compound; symmetry; method; result
LaIr2Sn4; Pnma, orthorhombic; DFT (r2SCAN); "distance between the nearest iridium and tin atoms 2.71 Å; distance between the nearest lanthanum and tin atoms 3.20 Å"
HfTiIr4Zn2; P4/mmm, tetragonal; DFT (r2SCAN); "distance between the nearest iridium and zinc atoms 2.64 Å; distance between the nearest titanium and iridium atoms 2.64 Å; distance between the nearest hafnium and iridium atoms 2.71 Å"
NaP2; C2/m, monoclinic; DFT (r2SCAN); "NN P–P separation 2.20 Å; distance between the nearest sodium and phosphorus atoms 2.95 Å"
zinc monosulfide; P3m1, trigonal; DFT (r2SCAN); distance between the nearest zinc and sulfur atoms 2.33 Å